Calculated properties

formula  symmetry  system  method  remark  result
bare NiAl(110) surface  -  surface Al atom (bonded to 6 Ni and 4 Al, and to F of the adsorbate; 0.1 Å above the adsorbate-free surface's top heavy atom; one of 2 alike) beside reacted F2 (split into 2 × F (on Al)), coverage 1.08 per nm²  r2SCAN+rVV10  other products may be lower  shortest Al–Ni bond length 2.48 Å; longest Al-Ni bond distance 2.67 Å; shortest Al–Al bond 2.81 Å; longest Al–Al bond length 3.01 Å; aluminum–fluorine bond distance to the adsorbate 1.93 Å
pair of neutral Ru and Re atoms in vacuum  -  lowest electronic state found, head-on collision, by centre-of-mass energy  scalar-relativistic Hartree-Fock  not checked against measurements  minimum internuclear distance at a collision energy of 300 eV 0.949 Å; minimum internuclear distance at a collision energy of 1000 eV 0.722 Å; minimum internuclear distance at a collision energy of 3000 eV 0.531 Å
N2H4 on clean CoSi2(111) with a Si-Co-Si trilayer termination  -  coverage 0.91 per nm², intact  rev-vdW-DF2  -  shortest N_ads–Si_surf bond distance 1.96 Å
SiH/Ru(0001)  -  1.02 nm² cell  RPBE//rev-vdW-DF2  -  mean reaction energy per adsorbate for forming the adlayer from SiH4(g) and H2(g), at 1.0 nm⁻² -1.22 eV; mean reaction energy per adsorbate for forming the adlayer from SiH4(g) and H2(g), at 5.9 nm⁻² -1.37 eV; mean reaction energy per adsorbate for forming the adlayer from SiH4(g) and H2(g), at 7.9 nm⁻² -1.33 eV; mean reaction energy per adsorbate for forming the adlayer from SiH4(g) and H2(g), at 9.8 nm⁻² -1.28 eV; mean reaction energy per adsorbate for forming the adlayer from SiH4(g) and H2(g), at 11.8 nm⁻² -1.16 eV; mean reaction energy per adsorbate for forming the adlayer from SiH4(g) and H2(g), at 13.8 nm⁻² -0.89 eV
hexagonal CaCdGe  P-62m, hexagonal  r2SCAN structure  r2SCAN  its Fermi surface is small, so slight doping could change this greatly  ⟨vF⟩ 4.89 ×10⁵ m/s
CH3C(CH2)NC* → CH3C(CH2)N* + C* on Ni/Si-terminated NiSi(111)  -  -  harmonic transition-state theory on rev-vdW-DF2  this method missed its lab check on barriers; the surface itself rearranges; the barrier may be far too high, as the path may not begin at the reactant's lowest pose  log10(k1/s⁻¹), forward step, T = 200 °C -0.4; log10(k1/s⁻¹), forward step, T = 300 °C 2.1; log10(k1/s⁻¹), forward step, T = 400 °C 3.9; log10 of the reverse rate constant in s⁻¹ at 300 °C, per site at unit coverages -0.9
threefold-coordinated Ge atom with one dangling bond and three O neighbours, near the interface between GeO2 and Ge(111)  -  5.9 Å into the amorphous GeO2 from interface 2, total charge 0, reaction: Ge• + H2 → Ge-H + H  HISS  one path at one site in one model; not checked against measurements  energy of the initial state with respect to the neutral dangling bond plus free H2 -0.01 eV; energy of the transition state with respect to the neutral dangling bond plus free H2 1.00 eV; final-state energy, EFS, with the bare neutral dangling bond and H2 in the gas phase as the energy zero 0.83 eV; reaction energy at infinite separation of reactants and products 0.77 eV
hydroxylated α-Al2O3(0001) termination with 15.3 μ-OH/nm²  -  Al atom (in CH4Al; bonded to H and C, and to 2 O of the surface) of reacted AlMe (turned into CH4Al (with H from the slab, on O)), coverage 0.73 per nm²  r2SCAN ΔSCF on r2SCAN+rVV10 geometries  its lab check passed, but had no case like this; other products may be lower  ΔBE(Al 2p3/2) vs. the substrate peak -0.05 eV; initial-state contribution to the Al 2p3/2 core-level shift relative to the substrate peak -0.28 eV; Al 2p3/2 core-level shift from the substrate line (final-state part only) 0.23 eV
gaseous Ir(acac)3  -  name: tris(acetylacetonato)iridium  B2GP-PLYP-D3(BJ)//ωB97X-D3(BJ)  not checked against measurements  vertical IE 6.86 eV; adiabatic ionization potential 6.63 eV
gas-phase dissociation Mg(OH)(OEt)⁻ → Mg(OH)⁻ + OEt  -  -  ωB97M-V//ωB97X-D3(BJ)  not checked against measurements; a structure keeps a stray imaginary mode  D(0 K) 3.07 eV
alpha-quartz silicon(IV) oxide  -  (Ge_Si + N_O) complex, charge 0, spin 1/2, about C1 symmetry, nucleus: O with 1 Si at 1.62 Å and 1 Ge at 1.73 Å, 2.85 Å from the atom with the most spin  DD-PBE0 on HSE06 geometries  -  isotropic part of the ¹⁷O hyperfine tensor -1.47 MHz; uniaxial hyperfine constant b of the oxygen-17 nucleus (A∥ = a + 2b) -1.98 MHz; ¹⁷O quadrupole coupling constant -6.50 MHz; spin-up minus spin-down electron count in the atom's Voronoi cell 0.008 electrons
Si–O cleavage reaction of Si(OH)3-OH with HF2⁻ (solvent: water)  -  no further explicit waters, etchant at 1 mol/L, associative path  r2SCAN-D4/SMD//B3LYP-D4  this method missed its lab check; the change with temperature is unreliable; with so few waters the separated reactants lie too high, so the etchant seems too reactive  log10 of the pseudo-first-order Eyring rate constant per bond in s⁻¹ at 80 °C and 1 mol/L etchant 6.5